{"compound": "(111) Pt3Hg surface", "space_group": "Pm-3m", "system": "t_film = 11.5 Å", "method": "r²SCAN", "avg. NN distance rNN [Å]": 2.810, "film thickness measured between the outermost atomic centers [Å]": 10.06, "shortest nearest-neighbor distance [Å]": 2.789}
{"compound": "(111) antifluorite lithium selenide surface", "system": "t_film = 3.4 Å", "method": "PBEsol", "avg. NN distance rNN [Å]": 2.538, "film thickness measured between the outermost atomic centers [Å]": 1.464, "shortest nearest-neighbor distance [Å]": 2.538}
{"compound": "BaSrZr2O6", "space_group": "I-42m", "system": "(100) surface, 5.8 Å film", "method": "PBEsol", "avg. NN distance rNN [Å]": 2.101, "film thickness measured between the outermost atomic centers [Å]": 4.719, "shortest nearest-neighbor distance [Å]": 1.916}
{"compound": "(010) SnPbSi3CGe4 surface", "space_group": "Cm", "system": "t_film = 3.9 Å", "method": "PBE", "avg. NN distance rNN [Å]": 2.242, "film thickness measured between the outermost atomic centers [Å]": 3.629, "shortest nearest-neighbor distance [Å]": 1.780}
{"compound": "HfSn2Te5Se", "system": "2D form", "method": "PBE", "avg. NN distance rNN [Å]": 2.860, "thickness between the outermost atoms [Å]": 3.830, "lattice parameter a [Å]": 3.927, "unit cell dimension b [Å]": 21.90, "mean nearest-neighbour (NN) distance of tellurium for a coordination number of 3 [Å]": 2.970}
{"compound": "(001) WPdSi surface", "space_group": "Pnma", "system": "t_film = 14.9 Å", "method": "PBE", "avg. NN distance rNN [Å]": 2.461, "film thickness measured between the outermost atomic centers [Å]": 13.62, "shortest nearest-neighbor distance [Å]": 2.349}
{"compound": "(110) zinc telluride surface", "space_group": "F-43m", "system": "t_film = 6.6 Å", "method": "PBE", "avg. NN distance rNN [Å]": 2.628, "film thickness measured between the outermost atomic centers [Å]": 4.705, "shortest nearest-neighbor distance [Å]": 2.614}
{"compound": "TaN", "space_group": "P-62m", "system": "(10-10) surface, 12.1 Å film", "method": "PBE", "avg. NN distance rNN [Å]": 2.092, "film thickness measured between the outermost atomic centers [Å]": 10.21, "shortest nearest-neighbor distance [Å]": 2.051}
{"compound": "(010) TaWMo surface", "space_group": "Fmm2", "system": "t_film = 11.5 Å", "method": "PBE", "avg. NN distance rNN [Å]": 2.734, "film thickness measured between the outermost atomic centers [Å]": 9.263, "shortest nearest-neighbor distance [Å]": 2.693}
{"compound": "(11-20) α-gallium nitride surface", "system": "t_film = 8.0 Å", "method": "PBEsol", "avg. NN distance rNN [Å]": 1.895, "film thickness measured between the outermost atomic centers [Å]": 6.401, "shortest nearest-neighbor distance [Å]": 1.836}
{"compound": "yttrium monochloride", "space_group": "R-3m", "system": "2D form, 1 layer thick", "method": "r²SCAN+D3(BJ)", "avg. NN distance rNN [Å]": 2.767, "thickness between the outermost atoms [Å]": 6.330, "lattice parameter a [Å]": 3.727}
{"compound": "(110) palladium tetrafluoride surface", "space_group": "I4_1md", "system": "t_film = 9.3 Å", "method": "PBEsol", "avg. NN distance rNN [Å]": 1.892, "film thickness measured between the outermost atomic centers [Å]": 8.937, "shortest nearest-neighbor distance [Å]": 1.847}
{"compound": "AgAl3", "system": "slab model of the (010) surface, ~12 Å slab cut parallel to {110} of the cubic parent structure, with Co occupying the outermost Ag sites", "method": "PBE", "avg. NN distance rNN [Å]": 2.598, "thickness between the outermost atoms [Å]": 9.720, "first-neighbor distance from a substitutional site to the film's host atoms [Å]": 2.267}
{"compound": "(100) NiCuAl surface", "space_group": "I4mm", "system": "t_film = 7.3 Å", "method": "PBEsol", "avg. NN distance rNN [Å]": 2.426, "film thickness measured between the outermost atomic centers [Å]": 5.980, "shortest nearest-neighbor distance [Å]": 2.398}
{"compound": "β-FeB", "space_group": "Pnma", "system": "(001) surface, 7.9 Å film", "method": "PBEsol", "avg. NN distance rNN [Å]": 1.910, "film thickness measured between the outermost atomic centers [Å]": 6.941, "shortest nearest-neighbor distance [Å]": 1.678}
{"compound": "alpha-Ga2O3", "space_group": "R-3c", "system": "(0001) surface, 13.5 Å film", "method": "PBEsol", "avg. NN distance rNN [Å]": 1.896, "film thickness measured between the outermost atomic centers [Å]": 11.37, "shortest nearest-neighbor distance [Å]": 1.782}
{"compound": "ordered GeSe0.5S0.5", "space_group": "Pmc2_1", "system": "2D form, 1 layer thick", "method": "rev-vdW-DF2", "avg. NN distance rNN [Å]": 2.468, "thickness between the outermost atoms [Å]": 2.505, "lattice parameter a [Å]": 3.832, "unit cell dimension b [Å]": 4.281}
{"compound": "(110) Fe4Ni surface", "space_group": "I4/m", "system": "t_film = 13.3 Å", "method": "PBEsol", "avg. NN distance rNN [Å]": 2.410, "film thickness measured between the outermost atomic centers [Å]": 12.25, "shortest nearest-neighbor distance [Å]": 2.386}
{"compound": "aluminum nitride", "system": "slab model of the (0001) surface, thickness ≈ 15 Å, Sc substituted for the outermost Al", "method": "PBE", "avg. NN distance rNN [Å]": 1.915, "thickness between the outermost atoms [Å]": 12.85, "first-neighbor distance from a substitutional site to the film's host atoms [Å]": 1.915}
{"compound": "Ag2Al3", "space_group": "C2/m", "system": "(001) surface, 15.0 Å film", "method": "PBE", "avg. NN distance rNN [Å]": 2.693, "film thickness measured between the outermost atomic centers [Å]": 13.28, "shortest nearest-neighbor distance [Å]": 2.675}
{"compound": "(100) MnP-type nickel germanide surface", "system": "t_film = 8.0 Å", "method": "PBEsol", "avg. NN distance rNN [Å]": 2.346, "film thickness measured between the outermost atomic centers [Å]": 7.177, "shortest nearest-neighbor distance [Å]": 2.309}
{"compound": "aluminum monoselenide", "space_group": "C2/m", "system": "2D form, 1 layer thick", "method": "r²SCAN+D3(BJ)", "avg. NN distance rNN [Å]": 2.448, "thickness between the outermost atoms [Å]": 3.193, "lattice parameter a [Å]": 3.749, "unit cell dimension b [Å]": 9.925}
{"compound": "TiZrPTe2", "space_group": "R3m", "system": "2D form, 1 layer thick", "method": "PBE+D3(BJ)", "avg. NN distance rNN [Å]": 2.644, "thickness between the outermost atoms [Å]": 6.492, "lattice parameter a [Å]": 3.687}
{"compound": "(001) FeCoP surface", "space_group": "Pnma", "system": "t_film = 9.7 Å", "method": "PBEsol", "avg. NN distance rNN [Å]": 2.167, "film thickness measured between the outermost atomic centers [Å]": 8.208, "shortest nearest-neighbor distance [Å]": 2.112}
{"compound": "hexagonal MnCoGe", "space_group": "P63/mmc", "system": "(11-20) surface, 6.1 Å film", "method": "PBE", "avg. NN distance rNN [Å]": 2.442, "film thickness measured between the outermost atomic centers [Å]": 4.466, "shortest nearest-neighbor distance [Å]": 2.366}
{"compound": "PbSnSe2Te", "space_group": "R3m", "system": "sheet, 2 layers", "method": "rVV10", "avg. NN distance rNN [Å]": 2.921, "thickness between the outermost atoms [Å]": 17.12, "mean interlayer distance [Å]": 9.868}
{"compound": "(10-10) PbSnS2 surface", "space_group": "R-3m", "system": "t_film = 5.9 Å", "method": "PBEsol", "avg. NN distance rNN [Å]": 2.632, "film thickness measured between the outermost atomic centers [Å]": 5.266, "shortest nearest-neighbor distance [Å]": 2.430}
{"compound": "ZnTiAs2S8", "space_group": "C2", "system": "2D form, 1 layer thick", "method": "r²SCAN+D3(BJ)", "avg. NN distance rNN [Å]": 2.198, "thickness between the outermost atoms [Å]": 3.870, "lattice parameter a [Å]": 8.102, "unit cell dimension b [Å]": 10.86}
{"compound": "(100) ZrTi2O surface", "space_group": "Cmmm", "system": "t_film = 9.3 Å", "method": "PBE", "avg. NN distance rNN [Å]": 2.139, "film thickness measured between the outermost atomic centers [Å]": 7.270, "shortest nearest-neighbor distance [Å]": 2.069}
{"compound": "(010) ordered Ta0.5Nb0.5WMo surface", "space_group": "Amm2", "system": "t_film = 4.5 Å", "method": "PBEsol", "avg. NN distance rNN [Å]": 2.599, "film thickness measured between the outermost atomic centers [Å]": 2.332, "shortest nearest-neighbor distance [Å]": 2.535}
{"compound": "Mo2Co2Ni", "space_group": "I4/mmm", "system": "(110) surface, 5.5 Å film", "method": "PBEsol", "avg. NN distance rNN [Å]": 2.464, "film thickness measured between the outermost atomic centers [Å]": 3.807, "shortest nearest-neighbor distance [Å]": 2.376}
{"compound": "(010) NiAsP surface", "space_group": "Pca2_1", "system": "t_film = 5.6 Å", "method": "PBEsol", "avg. NN distance rNN [Å]": 2.189, "film thickness measured between the outermost atomic centers [Å]": 3.503, "shortest nearest-neighbor distance [Å]": 2.158}